Simulation summary

When an In atom (neighbours O at 2.04, 2.11, 2.13, 2.27 and 2.35 Å; nearest metal Zn at 2.83 Å; 4.79 Å from the defect) at an O vacancy (charge +1; the missing O was bonded to 2 Ga and 2 Zn; nearest metals Ga at 1.7 Å, Zn at 2.1 Å, Zn at 2.3 Å, Ga at 2.6 Å and Zn at 3.5 Å) in amorphous InGaZnO4 of low density (5.24 g/cm³) is calculated with LAK on r²SCAN geometries (remark: not checked against measurements; a learned potential made the glass; the structure isn't a minimum in HSE06; the isotropic part lacks core polarization; this form is never the stable one in HSE06), the isotropic ¹¹⁵In hyperfine coupling is 83.8 MHz, the principal ¹¹⁵In hyperfine value (smallest in size) is 82.1 MHz, the principal ¹¹⁵In hyperfine value (middle in size) is 82.3 MHz and the principal ¹¹⁵In hyperfine value (largest in size) is 86.9 MHz. We ran DFT-r2SCAN on an In atom (neighbours O at 2.07, 2.09, 2.12 and 2.23 Å; nearest metal Ga at 2.87 Å; 1.93 Å from the defect) at an O vacancy (charge +1; the missing O was bonded to 1 In, 2 Ga and 1 Zn; nearest metals Ga at 1.8 Å, In at 1.9 Å, Ga at 2.1 Å, Zn at 2.5 Å and Zn at 3.5 Å) in amorphous oxide with a metal composition of In:Ga:Zn = 1:2:1 (remark: not checked against measurements; a learned potential made the glass; this method's Ga and In couplings were 30 to 70% too small in two measured radicals; the isotropic part lacks core polarization; this form is never the stable one in HSE06) and found that its isotropic ¹¹⁵In hyperfine coupling is 1137 MHz, its principal ¹¹⁵In hyperfine value (smallest in size) is 1057 MHz, its principal ¹¹⁵In hyperfine value (middle in size) is 1064 MHz and its principal ¹¹⁵In hyperfine value (largest in size) is 1289 MHz. When an In atom (neighbours O at 2.05, 2.07, 2.13, 2.26, 2.27 and 2.45 Å; nearest metal Ga at 3.07 Å; 3.56 Å from the defect) at an O vacancy holding two H (charge +1; as two H on metals; the missing O was bonded to 3 In and 1 Zn; nearest metals In at 2.0 Å, Zn at 2.1 Å, In at 2.3 Å, In at 2.5 Å and Zn at 3.6 Å) in amorphous oxide with a metal composition of In:Ga:Zn = 2:1:2 is calculated with HSE06 on r²SCAN geometries (remark: a learned potential made the glass; the structure isn't a minimum in HSE06; this method's Ga and In couplings were 30 to 70% too small in two measured radicals; the isotropic part lacks core polarization; this form is never the stable one in HSE06), the isotropic ¹¹⁵In hyperfine coupling is -43.0 MHz, the principal ¹¹⁵In hyperfine value (smallest in size) is -42.1 MHz, the principal ¹¹⁵In hyperfine value (middle in size) is -43.2 MHz and the principal ¹¹⁵In hyperfine value (largest in size) is -43.6 MHz. When the metal with the most spin at an O vacancy (charge +1) in amorphous oxide with a metal composition of In:Ga:Zn = 5:1:3 is calculated with HSE06 on r²SCAN geometries (remark: not checked against measurements; a learned potential made the glass; this method's Ga and In couplings were 30 to 70% too small in two measured radicals; the isotropic part lacks core polarization; such forms are almost never the stable ones; most sites may ionize in a larger cell; some sites aren't minima in HSE06; some sites ionize in HSE06), the isotropic ¹¹⁵In hyperfine coupling (mean over 7 sites where that is In) is 2645 MHz, the isotropic ¹¹⁵In hyperfine coupling (lowest of 7 sites where that is In) is 863 MHz, the isotropic ¹¹⁵In hyperfine coupling (highest of 7 sites where that is In) is 4430 MHz, the scatter (1σ) of the isotropic ¹¹⁵In hyperfine coupling (over 7 sites where that is In) is 1360 MHz, the isotropic ¹¹⁵In hyperfine coupling (mean over the 4 sites where it's bonded to 4 O) is 2726 MHz and the isotropic ¹¹⁵In hyperfine coupling (mean over the 3 sites where it's bonded to 5 O) is 2538 MHz. When an In atom (neighbours O at 2.02, 2.15, 2.18, 2.18, 2.24 and 2.25 Å; nearest metal In at 3.13 Å; 5.2 Å from the defect) at an O vacancy holding one H (charge 0; as H on metal; the missing O was bonded to 3 Ga; nearest metals Ga at 1.8 Å, In at 2.0 Å, Ga at 2.7 Å, Ga at 3.3 Å and Ga at 3.4 Å) in amorphous In-Ga oxide (In:Ga = 1:1) is calculated with HSE06 on r²SCAN geometries (remark: not checked against measurements; a learned potential made the glass; this method's Ga and In couplings were 30 to 70% too small in two measured radicals; the isotropic part lacks core polarization; this form is never the stable one in HSE06), the isotropic ¹¹⁵In hyperfine coupling is 53.2 MHz, the principal ¹¹⁵In hyperfine value (smallest in size) is 50.8 MHz, the principal ¹¹⁵In hyperfine value (middle in size) is 50.9 MHz and the principal ¹¹⁵In hyperfine value (largest in size) is 57.8 MHz.